DFT results

crystal; symmetry; case; method; remark; mean atomic volume [A^3/atom]
Fe3 V1 Zr2; No. 166; at a pressure of 8 GPa; r²SCAN; doubtful; 14.5
Pb4 S4 Te1 Zn1; No. 44; -; HSE; -; 33.8
Se2 Sn1 Ta1; No. 187; -; HSE; -; 23.3
Be3ZnO4; I-42m; -; PET-MAD-S 1.6 (machine-learned potential); -; 7.9
Cl1 Li1 Na2 O1; No. 123; -; r²SCAN; -; 15.5
C4 Ca1 Y1; No. 65; under uniaxial strain of +3% in the [001] direction; HSE; -; 14.8
Li4 S4 Se1 Te1; No. 12; -; SCAN+rVV10; -; 18.8
WMo2AlN4; P3m1; -; r²SCAN+SOC; -; 11.4